Computed values

We ran r2SCAN on TiMnFePt in Pmmm, no. 47 (+2.4% uniaxial strain along [001]) (remark: doubtful) and found that its calculated band gap is 0.00 eV.